PBEsol (partly with r2SCAN force constants) + T-matrix and Boltzmann transport run on 3C-silicon carbide [F-43m, no. 216], platinum incorporated on the silicon sublattice (Pt_Si), q = +2, n_def = 1 × 10²⁰ cm⁻³, no scattering by free carriers (remark: the same calculation in r2SCAN missed its lab check on dopants that give free carriers; the defect's scattering is probably a little low; from a small supercell, whose images affect the defect strongly) finished: lattice thermal conductivity at 300 K (free paths limited by boundaries to 20 nm) = 29.4 W/(m K), lattice thermal conductivity at 300 K (free paths limited by boundaries to 100 nm) = 63.6 W/(m K), lattice thermal conductivity at 300 K (free paths limited by boundaries to 1000 nm) = 97.3 W/(m K)